Computed values

Compound & Space group & Functional & Result \\
\hline
(001) Ba2CuO3 surface & Immm & r²SCAN & ionization energy 2.0 eV \\
YCoSi2 & P21/m & r²SCAN & heat of formation -0.8 eV per atom \\
V3CS2 & P63/mmc & r²SCAN & density ρ 5.16 g/cc; ΔE vs. competing phases 172 meV per atom; E_coh 5.50 eV per atom; DOS at E_F 0.48 per eV per atom \\
Ba4CoS5 & P21/m & HSE & magnetic moment per atom 0.0 μ_B/atom \\